DFT results

Q: What does r²SCAN+rVV10 give for Fm-3m LiCl(100) on I-42d CuAlS2(101), fit 2?
A: The work of separation is 0.281 J/m², the shortest distance across is 2.28 Å and the interface dipole is -1.07 eV.

Q: What does r²SCAN+rVV10 give for Pmc21 InGaN2(110) [wurtzite (10-10)] on P4/mmm K2PtCl4(201)?
A: The work of separation is 0.499 J/m², the shortest distance across is 2.59 Å and the interface dipole is 1.18 eV.

Q: What does r²SCAN+rVV10 give for SrTiO3(110) (Pm-3m) with a Co2FeAl(110) (Fm-3m) overlayer (remark: this method failed a lab check: work of separation)?
A: The work of separation is 1.17 J/m².

Task: estimate the r²SCAN+rVV10 result for Pm-3m KMgF3(100) on I41/amd HfSiO4(100).
Answer: work of separation 1.08 J/m², shortest distance across 1.94 Å and interface dipole -1.44 eV

Task: estimate the r²SCAN+rVV10 result for BAs(111)A (F-43m) with a Pd3Sn(111) (Pm-3m) overlayer, lattice match 3 (remark: this method failed a lab check: work of separation).
Answer: work of separation 2.18 J/m²

Task: estimate the r²SCAN+rVV10 result for Ba2NF(10-14) (R-3m) with a SiGe(110) (F-43m) overlayer.
Answer: work of separation 1.32 J/m², shortest distance across 1.70 Å and interface dipole 2.84 eV

Task: estimate the r²SCAN+rVV10 result for MgO(100) (Fm-3m) with a LuMg(100) (Pm-3m) overlayer (remark: this method failed a lab check: work of separation).
Answer: work of separation 0.917 J/m²

Q: What does r²SCAN+rVV10 give for CaMg2As2(10-11) (P-3m1) with a LiF(100) (Fm-3m) overlayer?
A: The work of separation is 0.384 J/m², the shortest distance across is 2.04 Å and the interface dipole is -1.06 eV.

Q: What does r²SCAN+rVV10 give for Sr2Ta2O7(010) (Cmcm) with an InP(110) (F-43m) overlayer?
A: The work of separation is 0.818 J/m², the shortest distance across is 2.35 Å and the interface dipole is 1.26 eV.

Task: estimate the r²SCAN+rVV10 result for I4/mmm In(101) on Fm-3m NaCl(100) (remark: this method failed a lab check: work of separation).
Answer: work of separation 0.249 J/m²

Task: estimate the r²SCAN+rVV10 result for CdS(0001)A (P63mc) with a Nb2GaC(0001) (P63/mmc) overlayer (remark: this method failed a lab check: work of separation).
Answer: work of separation 3.10 J/m²

Q: What does r²SCAN+rVV10 give for Fm-3m LiF(100) on Pnma AlO2H(100)?
A: The work of separation is 0.446 J/m², the shortest distance across is 2.09 Å and the interface dipole is 0.134 eV.

Task: estimate the r²SCAN+rVV10 result for Fm-3m NaCl(100) on Fm-3m LiH(100).
Answer: work of separation 0.217 J/m², shortest distance across 2.74 Å and interface dipole -0.0602 eV

Task: estimate the r²SCAN+rVV10 result for CaAgP(10-10) (P-62m) with a Pt(111) (Fm-3m) overlayer (remark: this method failed a lab check: work of separation).
Answer: work of separation 3.00 J/m²

Task: estimate the r²SCAN+rVV10 result for Ba3Nb2O8(0001) (R-3m) with a Mo2N(001) (I41/amd) overlayer (remark: this method failed a lab check: work of separation).
Answer: work of separation 0.863 J/m²

Q: What does r²SCAN+rVV10 give for P42/mnm MgF2(110) on Fm-3m BaO(100)?
A: The work of separation is 0.616 J/m², the shortest distance across is 1.90 Å and the interface dipole is 1.59 eV.